Simulation summary

At the DFT-r2SCAN level, monoclinic SrPu2O8 (space group C2/m, monoclinic) shows a valence-band separation E_v1 − E_v2 within the VBM spin channel of 0.17 eV.
According to r²SCAN+rVV10, tetragonal AgHg2BSe4 (space group I-4, tetragonal) has a m*_DOS (electrons) of 0.034 m_0, an effective density of states for electrons at T = 300 K of 1.5e+17 per cm³, a spacing of the two lowest CBs of 2.04 eV, a hole effective mass m_h* of 0.62 m_0, a m_dh* of 1.1 m_0 and an effective valence band density of states (300 K) of 2.8e+19 per cm³.